compound & space group & system & method & remark & result \\
\hline
Mg7Pr24Ti & P4/mmm & - & r2SCAN & 4f moments left out & maximum local magnetic moment 1.66 Bohr magnetons; μ_0M_s 0.00 T; Fermi-level spin polarization magnitude 0.00 %; magnetic energy difference ΔE = E_other − EFM (lowest-energy other order) -43 meV per magnetic atom \\
LaMg12 & I4/mmm & - & r2SCAN & - & magnetization M 0.00 μ_B/atom \\
(001)-oriented Fe3Pt3V2 surface & Pmmm & - & r2SCAN & - & surface energy σ 2.30 J/m^2 \\
Ag24VSb7S32 & Cm & (100) surface & r2SCAN & - & surface energy σ 0.19 J/m^2 \\
Ba7MoNb4O20 & P3m1 & - & DD-RSH-CAM with spin-orbit coupling & - & computed band gap 5.35 eV \\
(100)-oriented CdMg3Te4 surface & P-43m & - & RPBE & - & Ead of H using RPBE 1.58 eV \\
C3Nb2V2 & C2/m & - & r2SCAN & - & volume 11.4 Å³/atom \\
AgGeAsS & R3m & (0001) surface & BEEF-vdW, on RPBE's structures & - & E_ads of COOH (BEEF-vdW) -0.05 eV; BEEF-vdW adsorption energy of COOH relative to that of HCOO 0.27 eV; E_ads of HCOO (BEEF-vdW) -0.31 eV \\
GeMg7S24Zn16 & Pm & gap: own, wavelength: 589, thickness: 500 & r2SCAN with independent particles and r2SCANh's gap, at 589 nm & - & refractive index at 589 nm (for photon energies below the direct gap) 2.33; birefringence at 589 nm (if below the direct band gap) 0.012 \\
cesium tetraperoxotantalate & I-42m & - & r2SCAN+rVV10 & - & magnetization M 0.00 μ_B/atom \\
NaZn2F5 & Cmcm & - & r2SCAN+rVV10 & - & magnetization M 0.00 μ_B/atom \\
Pt3Cd & Cmmm & (001) surface & r2SCAN & - & surface energy σ 1.45 J/m^2 \\
OsSe2 & Pnnm & - & r2SCAN & - & rigidity modulus 102 GPa; Young's modulus 251 GPa \\
HoO2Rb & R-3m & - & HSE06 & 4f levels left out & computed minimum direct band gap 5.30 eV \\
CsGaSe3 & P21/c & - & r2SCAN+rVV10, with faces that a learned potential relaxed and DFT didn't & - & formation energy of a 5 nm nanoparticle from MLIP-relaxed slabs (no DFT relaxation) -0.872 eV per atom \\
Mg4Pd2Sr & P42/mnm & - & r2SCAN & - & ΔEf -0.48 eV per atom \\
(11-3)-oriented Mo5Nb5Si6 surface & Cm & - & r2SCAN & - & surface energy σ 2.53 J/m^2 \\
Cs5P2I & I4/mcm & (112) surface & r2SCAN+rVV10 & may be polar & surface energy σ 0.25 J/m^2 \\
Ba3MgTa2O9 & P-3m1 & - & r2SCAN+U, scaled to measurement & - & r2SCAN+U-derived photon energy of Mn(II) emission 1.75 eV \\
full-Heusler Co2SiTi & - & - & r2SCAN & - & bulk modulus B0 218 GPa \\
Co4GaSe8 & F-43m & - & r2SCAN & - & volumetric mass density 6.13 g/cm³; energy relative to the most stable decomposition products 29 meV per atom; cohesion energy 3.61 eV per atom; Fermi-level density of states 0.72 per eV per atom \\
In31MoSe32Te16 & Cm & - & r2SCAN+rVV10 & the magnetic order is undecided & magnetization M 0.04 μ_B/atom \\
Ge2Ru & Cmce & - & r2SCAN & - & bulk modulus B0 147 GPa \\
As12Ge7OsP4Zn8 & P1 & - & r2SCAN & - & ΔEf -0.19 eV per atom \\